Computed values

Formula & Space group & Functional & Result & expt. \\
\hline
Ga2TiO5 & Cmcm & HSE06 & calculated direct band gap 4.78 eV; calculated electronic band gap E_g with SOC included 4.68 eV; density 5.02 g/cm³; signed distance to the hull of all other phases (positive above) 40 meV atom⁻¹ & - \\
Zn2SiO4 & Pnma & HSE06 & calculated direct band gap 4.67 eV & Zn2SiO4 (willemite, R-3): band gap 5.4 eV \\